Simulation summary

Formula & Space group & Theory & Result \\
\hline
DyZn5Al3 & #139 & r2SCAN & Dy 5d orbital occupancy per atom 3.0; centroid of the occupied Dy 5d PDOS (E_F = 0) -2.66 eV; Zn 3d orbital occupancy per atom 9.9; centroid of the occupied Zn 3d PDOS (E_F = 0) -8.01 eV; Al 3p orbital occupancy per atom 2.7; centroid of the occupied Al 3p PDOS (E_F = 0) -4.05 eV \\
Ni4PdAlP & #123 & r2SCAN & P 3p orbital occupancy per atom 3.8; centroid of the occupied P 3p PDOS (E_F = 0) -5.80 eV \\
La3Pd13B2 & #191 & r2SCAN & La 5d orbital occupancy per atom 1.9; centroid of the occupied La 5d PDOS (E_F = 0) -2.89 eV; La 4f orbital occupancy per atom 0.2; centroid of the occupied La 4f PDOS (E_F = 0) -2.29 eV; Pd 4d orbital occupancy per atom 9.2; centroid of the occupied Pd 4d PDOS (E_F = 0) -2.98 eV \\
GdY2Mg3ZnGa2 & #38 & r2SCAN & Gd 5d orbital occupancy per atom 2.4; centroid of the occupied Gd 5d PDOS (E_F = 0) -1.54 eV; Gd 4f orbital occupancy per atom 7.0; centroid of the occupied Gd 4f PDOS (E_F = 0) -5.33 eV; Y 4d orbital occupancy per atom 2.2; centroid of the occupied Y 4d PDOS (E_F = 0) -1.50 eV \\